DFT results

rev-vdW-DF2 run on reaction Cu(dmap)2* → Cu(CH3N(CH2)CH2CH(CH3)O)(dmap)* + H* on Al/Cu-terminated θ-CuAl2(101), dmap: 1-dimethylamino-2-propoxide (remark: this method puts whole depositions too far uphill; a bond is so stretched that an adsorbate may be little more than its pieces; the surface itself rearranges) finished: reaction energy with each species adsorbed separately = 0.24 eV
HSE06-D3(BJ)//r²SCAN+rVV10 run on α-cristobalite SiO2(101) at a hydroxyl coverage of 4.9 nm⁻² (one OH per silanol Si), reaction O-Ti(OtBu)3* + H2O → O-Ti(OH)(OtBu)2* + tBuOH (co-reactant's ligand exchange; following O-H* + Ti(OtBu)4 → O-Ti(OtBu)3* + tBuOH; the grafted Ti is bonded to one O of the surface), A_cell = 1.63 nm² (remark: r2SCAN+rVV10 missed its lab check on barriers; a higher saddle may lie on the way) finished: intrinsic activation energy (adsorbed state to transition state) = 0.71 eV, relative energy of the TS (separated reactants = 0) = -0.05 eV, reverse barrier from the adsorbed products = 0.21 eV, overall Ea (max. rise from any state to a later state, incl. desorption) = 1.02 eV
RPBE on rescaled r²SCAN geometries run on ditungsten nitride [No. 141], suspended 0.48 nm diameter [001]-oriented nanowire, 12 atoms/cell, cell formula W8N4, 300 K, I ∥ wire axis (remark: not checked against measurements; functionals differ widely on its moments; gapped, so only thermal carriers conduct and the value is very unsure) finished: ballistic conductance = 0.572 G₀, conductance per unit cross-section in the ballistic limit = 0.236 ×10¹⁵ S/m², ratio of ballistic conductance per cross-sectional area to that of the bulk = 0.327, conductivity relative to bulk at the same constant relaxation time = 0.111, max(Gup, G_down)/G_total in the ballistic limit = 51 %
r²SCAN+rVV10//rev-vdW-DF2 run on AlHI2 adsorbed on the (100) facet of NiAl with Al as the terminating layer (remark: the same calculation in rev-vdW-DF2 missed its lab check) finished: E_ads (negative if bound) = -3.08 eV, formation energy E_f with respect to solid aluminum and gaseous HI and H2 = -4.53 eV
HSE06 at r²SCAN's lattice run on c-indium oxide, O–Sn defect pair (O_i–Sn_In), charge +1, C1 symmetry, local vibrational mode: the only one found about its light atoms, mainly a stretch of O-O (remark: its lab check passed, but had no case like this) finished: vibrational frequency in the harmonic approximation = 1018 cm^-1
HSE06 + transition-state theory with a kT/h prefactor run on silicon dangling bond back-bonded to three oxygen atoms near the interface of SiO2 with Si0.75Ge0.25(001) coherently strained to Si, 3.6 Å into the amorphous SiO2 from interface 2, total charge 0, reaction: Si-H + NH3 → Si-NH2 + H2 (remark: one path at one site in one model; an end point may not be fully relaxed; the products have a lower arrangement; not checked against measurements) finished: log10 of the ZPE-corrected reverse rate constant in s⁻¹ at 125 °C = -8.0, log10 of the ZPE-corrected reverse rate constant in s⁻¹ at 400 °C = 0.8
DFT (r2SCAN) run on a-Ga2O3, O atom (bonded to 3 Ga; 2.83 Å from the defect) at an O vacancy holding one H (charge -1; as H on metal; the missing O was bonded to 3 Ga; nearest metals Ga at 1.4 Å, Ga at 1.7 Å, Ga at 2.1 Å, Ga at 3.1 Å and Ga at 3.5 Å) (remark: not checked against measurements; a learned potential made the glass; metals trap two of the electrons; without the cell's charged background, about 0.2 eV higher per unit of positive charge; with the core hole its sign may differ) finished: initial-state O 1s core-level shift (CLS) from the mean O binding energy in the defect-free film = -0.09 eV, initial-state ΔBE(O 1s) vs. the same atom without the defect = -0.47 eV
r²SCAN with half a core hole run on In-Zn-O in the amorphous phase (In:Zn at. ratio 1:2), O atom (neighbours Zn at 1.93 Å (which has 4 O), Zn at 2.05 Å (4 O), Zn at 2.05 Å (4 O), Zn at 2.10 Å (5 O)), no defects, quench no. 3, restructured to lower energy, spectral broadening 1 eV, energy calibration based on the experimental peak position of ZnO (remark: such values missed their lab check; a learned potential made the glass) finished: oxygen K-edge photoabsorption onset (defined by σ reaching 0.25 Mb) = 531.46 eV, centroid energy of the O K-edge absorption spectrum between 528 and 548 eV = 538.79 eV, X-ray absorption peak energy Ep (O K edge, 1st of 2 peaks) = 536.2 eV, absorption peak position E_peak at the O K edge (peak 2 of 2) = 546.1 eV
RPBE on r²SCAN geometries run on Ta2N [P-31m], Be migration by the vacancy mechanism, on Ta's site, paired with a vacancy of Ta (remark: not checked against measurements) finished: impurity–vacancy binding energy (positive if attractive) = 0.35 eV
rev-vdW-DF2//r²SCAN+rVV10 run on SF4 adsorbed on bare monoclinic HfO2(-111), coverage 0.76 per nm², intact (remark: not checked against measurements; at best metastable, as a reacted form is lower in r2SCAN+rVV10) finished: adsorption energy E_ads (negative = exothermic) = -0.81 eV
rev-vdW-DF2 run on WOF4* + H* → WOF3* + HF* step on Si-terminated WSi2(112) (tetragonal phase) at 7.2 nm⁻² H precoverage, slab cell with a surface area of 1.24 nm² (remark: this method missed its lab check on clean surfaces' barriers; it binds differently on the clean surface) finished: transition-state energy relative to that on the clean surface, both referenced to the gas phase = 0.15 eV
RPBE//r²SCAN+rVV10 run on HfN(100) + 9.8 F/nm² (adsorbed on the bare surface), 0.81 nm² slab cell (remark: a rebuilt layer, which a real surface needn't reach; r2SCAN+rVV10's magnetism here may be an artefact) finished: Φ = 4.95 eV, work function change relative to the unmodified surface = 2.73 eV